We ran r2SCAN+rVV10 on the etch step *NH + HCl(g) → Cl (on 2 Mo) + *NH-H (HCl splitting its H-Cl bond; once the site has reacted with 1 HCl) on clean (001) facet of β-Mo2N (surface unit cell of 1.44 nm²) (remark: r2SCAN+rVV10's magnetism here may be an artefact; the surface is metastable, as it has a lower form) and found that its length of the N–H bond formed in the reaction, in the product geometry is 1.02 Å.